DFT results

Q: What does HSE06-D3(BJ)//r²SCAN+rVV10 give for the reaction Ga(CH3)3(g) → Ga(CH3)2* + CH3* (dissociative adsorption) at the two atoms of one dimer (bare Ge and bare Ge) on otherwise Cl-covered Ge(001)-2×1 (2.56 nm² cell) (remark: not checked against measurements)?
A: The reaction energy (from the separated reactants to the product) is -2.66 eV.